{"formula": "semi-Heusler copper manganese antimonide", "xc": "r2SCAN meta-GGA", "E_form [eV per atom]": -0.13}
{"formula": "Zr2TlN", "sg": "R-3m", "xc": "r2SCAN meta-GGA", "E_form [eV per atom]": -1.09}
{"formula": "HHfN", "sg": "R-3m", "xc": "r2SCAN+rVV10", "E_form [eV per atom]": -1.30}
{"formula": "1T-vanadium disulfide", "sg": "P-3m1", "xc": "GGA-PBE", "E_form [eV per atom]": -0.87}
{"formula": "Os₃B₄ (osmium boride)", "sg": "P6₃/mmc", "xc": "r2SCAN meta-GGA", "E_form [eV per atom]": -0.28}
{"formula": "GeTeZr", "sg": "I4/mmm", "xc": "r2SCAN+rVV10", "E_form [eV per atom]": -0.83}
{"formula": "Li₅TiN₃ (lithium titanium nitride)", "sg": "C2/m", "xc": "r2SCAN meta-GGA", "E_form [eV per atom]": -0.96}
{"formula": "HLi₅O₃", "sg": "P2₁/m", "xc": "r2SCAN meta-GGA", "E_form [eV per atom]": -1.84}
{"formula": "tetradymite-type Bi₂SeTe₂", "sg": "R-3m", "xc": "r2SCAN+D4", "E_form [eV per atom]": -0.35, "expt.": "formation enthalpy -112 kJ/mol"}
{"formula": "Cs₂Cu₂TiSe₄ (cesium copper titanium selenide)", "sg": "P4₂/mcm", "xc": "r2SCAN meta-GGA", "E_form [eV per atom]": -1.14}
{"formula": "triclinic strontium pyrovanadate", "xc": "PBE0", "E_form [eV per atom]": -2.91}
{"formula": "Na₂In₂SnO₆ (sodium indium tin oxide)", "sg": "C2/m", "xc": "r2SCAN+rVV10", "E_form [eV per atom]": -1.90}
{"formula": "beta-zirconium nitride iodide", "xc": "vdW-DF3-opt2", "E_form [eV per atom]": -1.53}
{"formula": "YB3O6", "sg": "Ibam", "xc": "r2SCAN meta-GGA", "E_form [eV per atom]": -2.97}
{"formula": "KCu₂MnO₆ (potassium copper manganese oxide)", "sg": "R-3", "xc": "r2SCAN+U", "E_form [eV per atom]": -1.18}
{"formula": "intermetallic Cs₂Pd₃Hg₄Pb", "sg": "R-3m", "xc": "r2SCAN meta-GGA", "E_form [eV per atom]": -0.28}
{"formula": "Ba₃TiTe₅ (barium titanium telluride)", "sg": "Imm2", "xc": "r2SCAN+rVV10", "E_form [eV per atom]": -1.64}
{"formula": "RhTeBr", "sg": "R-3m", "xc": "vdW-DF-cx", "E_form [eV per atom]": -0.41}
{"formula": "CeZrSb (cerium zirconium antimonide)", "sg": "I4/mmm", "xc": "r2SCAN+rVV10", "E_form [eV per atom]": -0.88}
{"formula": "V₂Au₆AlC (vanadium gold aluminum carbide)", "sg": "Pm", "case": "non-spin-polarized", "xc": "r2SCAN meta-GGA", "E_form [eV per atom]": -0.26}
{"formula": "yttrium hydride oxide", "sg": "Pnma", "xc": "r2SCAN+D4", "E_form [eV per atom]": -2.54}
{"formula": "Au₂Re₃Se₆ (gold rhenium selenide)", "sg": "C2/c", "xc": "r2SCAN meta-GGA", "E_form [eV per atom]": -0.34}
{"formula": "TlBiCl₆ (thallium bismuth chloride)", "sg": "R3", "xc": "optB86b-vdW", "E_form [eV per atom]": -1.00}
{"formula": "TmPdGe (thulium palladium germanide)", "sg": "Imm2", "xc": "r2SCAN meta-GGA", "E_form [eV per atom]": -1.05}